Simulation summary

BaLaSb2Zn2 (P-3m1, no. 164)
functional: r²SCAN
formation energy: -0.8 eV/atom

NaLiAgBi (F-43m)
functional: HSE06
remark: doubtful: it includes the strain energy of another functional's geometry
formation energy: -0.4 eV/atom

Sc3LaAl8 (P3m1)
functional: MACE-MPA-0 (machine-learned potential)
formation energy: -0.5 eV/atom

AlCl6LiRb2 (Fm-3m, no. 225)
functional: PBEsol
formation energy: -1.9 eV/atom

ordered Sc0.5Ga0.5N (C2/m, no. 12)
functional: LDA
remark: doubtful: it includes the strain energy of another functional's geometry
formation energy: -1.3 eV/atom

Cu2PbS2Se2Zn (Fmm2, no. 42)
functional: r²SCAN
formation energy: -0.4 eV/atom

Zr2FeRh (P4/mmm)
functional: GAM
formation energy: -0.4 eV/atom

BaF8PbSn2 (Imm2, no. 44)
functional: PBEsol
formation energy: -2.7 eV/atom